{"formula": "HfW2TiSi4", "sg": "Pm", "xc": "MACE-MPA-0 (machine-learned potential)", "remark": "doubtful: it relaxed to a cell whose proportions differ from the given one's by over 8%", "bulk modulus B [GPa]": 165}
{"formula": "monoclinic Ca2Sr2BaTe5", "sg": "C2/m, No. 12", "xc": "r²SCAN", "bulk modulus B [GPa]": 35}
{"formula": "triclinic AuAsSe4", "sg": "P-1, No. 2", "xc": "HSE06+D3(BJ)", "bulk modulus B [GPa]": 20}
{"formula": "Ag2Se", "sg": "Pnma", "xc": "PET-OMAD-S (machine-learned potential)", "bulk modulus B [GPa]": 72}
{"formula": "LaPt2ZnSi2", "sg": "P-3m1", "xc": "PBEsol", "bulk modulus B [GPa]": 134}
{"formula": "tetragonal NaK3Te2", "sg": "P-4m2, No. 115", "xc": "SevenNet-0 (machine-learned potential)", "bulk modulus B [GPa]": 14}
{"formula": "RbMgSbCl6", "sg": "P312", "xc": "PET-OMat-S (machine-learned potential)", "bulk modulus B [GPa]": 14}
{"formula": "cubic In2Rh", "sg": "Fm-3m, No. 225", "xc": "r²SCAN", "bulk modulus B [GPa]": 107}
{"formula": "cubic AlCuNiMo", "sg": "F-43m, No. 216", "xc": "EAM (force field)", "bulk modulus B [GPa]": 115}
{"formula": "monoclinic Pt3NiTi", "sg": "Cm, No. 8", "xc": "EAM (force field)", "bulk modulus B [GPa]": 237}
{"formula": "HfTe2Se", "sg": "P21/m", "xc": "rVV10", "bulk modulus B [GPa]": 40}
{"formula": "triclinic Al4CdZn3As4O4", "sg": "P1, No. 1", "xc": "PBEsol", "bulk modulus B [GPa]": 83}
{"formula": "ScBrI2", "sg": "Cm", "xc": "rVV10", "bulk modulus B [GPa]": 10}
{"formula": "tetragonal SnZn2AuCa", "sg": "I4mm, No. 107", "xc": "SevenNet-l3i5 (machine-learned potential)", "bulk modulus B [GPa]": 52}
{"formula": "trigonal CuAgZn", "sg": "P3m1, No. 156", "xc": "SevenNet-l3i5 (machine-learned potential)", "bulk modulus B [GPa]": 113}
{"formula": "Pt2Ni2Cu3Ru", "sg": "Fmmm", "xc": "PBEsol", "bulk modulus B [GPa]": 234}
{"formula": "cubic CoCa4", "sg": "Pm-3m, No. 221", "xc": "PBEsol", "bulk modulus B [GPa]": 27}
{"formula": "hexagonal Ta3AsP2", "sg": "P-6m2, No. 187", "xc": "PBEsol", "bulk modulus B [GPa]": 206}
{"formula": "In4P3As", "sg": "R-3m", "xc": "MACE-MPA-0 (machine-learned potential)", "bulk modulus B [GPa]": 75}
{"formula": "hexagonal InZr4B2S", "sg": "P-6m2, No. 187", "xc": "PBEsol", "bulk modulus B [GPa]": 122}
{"formula": "YZnGa", "sg": "P63mc", "xc": "HSE06", "bulk modulus B [GPa]": 77}
{"formula": "hexagonal ZnPtHf", "sg": "P-62m, No. 189", "xc": "PET-OMat-S (machine-learned potential)", "bulk modulus B [GPa]": 152}
{"formula": "cubic Al6TiSc", "sg": "Fm-3m, No. 225", "xc": "PET-OMAD-S (machine-learned potential)", "bulk modulus B [GPa]": 92}
{"formula": "chalcopyrite BeSiAs2", "xc": "r²SCAN", "bulk modulus B [GPa]": 84}
{"formula": "orthorhombic SnSi2Ge3", "sg": "Imm2, No. 44", "xc": "PET-OMAD-S (machine-learned potential)", "bulk modulus B [GPa]": 66}
{"formula": "Sc3InS6", "sg": "R3", "xc": "PBEsol", "bulk modulus B [GPa]": 85}
{"formula": "hexagonal InCuTi", "sg": "P63/mmc, No. 194", "xc": "HSE06", "bulk modulus B [GPa]": 113}
{"formula": "LiPbNO", "sg": "R3m", "xc": "SevenNet-l3i5 (machine-learned potential)", "bulk modulus B [GPa]": 62}
{"formula": "triclinic GaRb2CsF6", "sg": "P-1, No. 2", "xc": "PBEsol", "bulk modulus B [GPa]": 32}
{"formula": "orthorhombic Cd3MgS3Te", "sg": "Pmn21, No. 31", "xc": "MACE-MPA-0 (machine-learned potential)", "bulk modulus B [GPa]": 45}
{"formula": "tetragonal AlMnSi", "sg": "I4mm, No. 107", "xc": "PET-OMat-S (machine-learned potential)", "bulk modulus B [GPa]": 179}
{"formula": "tetragonal GaZnAu4Sc2", "sg": "P4/mmm, No. 123", "xc": "PBEsol", "bulk modulus B [GPa]": 126}